Calculated properties

compound, case, functional, remark, Na-C bond length (3 nearest C atoms) [Å], Na–C stretching force constant for the 3 nearest C neighbors [eV/Å²], Na-Si bond length (3 nearest Si atoms) [Å], Na–Si stretching force constant for the 3 nearest Si neighbors [eV/Å²], distance from Na to each of its 4th through 6th closest C neighbors [Å], Na–C stretching force constant for the 4th to 6th nearest C atoms [eV/Å²]
4H-SiC, "Na(i), 4H host, defect charge +1", DFT-PBEsol, "from a small supercell, whose images affect the defect strongly", 2.08, 7.9, 2.19, 10.0, 2.37, 1.8